* beta-indium(II) selenide [P6₃/mmc, No. 194], free-standing 2D crystal, 1 layer: PBE+D3(BJ) E_form -0.4 eV/atom
* wurtzite cadmium(II) selenide, neutral Se vacancy, 36-atom cell, Cd-rich: MACE-MPA-0 (machine-learned potential) formation energy 1.4 eV
* NbTiSi₄ [Amm2, No. 38], neutral Nb vacancy, 30-atom cell: PBE mean radial displacement of the defect's first coordination shell (positive outward) -0.118 Å, maximum displacement of a host atom from its unrelaxed position 0.199 Å
* AgMgN [Pnma, No. 62]: PET-OMAD-S (machine-learned potential) (remark: without LO-TO splitting) highest optical phonon frequency at Γ 459 cm-1
* VScTe₁₀ [Amm2, No. 38], free-standing 2D crystal, 2 layers: LDA net magnetization 0.1 Bohr magnetons per atom
* ScSbSe2Te [R3m], sheet, 3 layers: PET-OMat-S+D3(BJ) (machine-learned potential) cleavage energy E_cl 0.5 J/m²
* AlB2-type NbB2 [P6/mmm], Hf substituting for Nb, under +1.2% of biaxial strain in the (0001) plane, 1 in 8: rev-vdW-DF2 (remark: doubtful: it includes the strain energy of another functional's geometry) substitutional energy -1.2 eV
* GaIn₂N₃ (100) [Cmc2₁, No. 36], 5.2 Å film: PBE0@PBE computed band gap 1.8 eV